Task: estimate the DFT-r2SCAN result for Ca3AgGa3Si2 (space group P-62m).
Answer: L* 83, CIELAB red-green coordinate a* -3, CIE 1976 b* coordinate 4 and colour coordinate C* (CIELAB) 5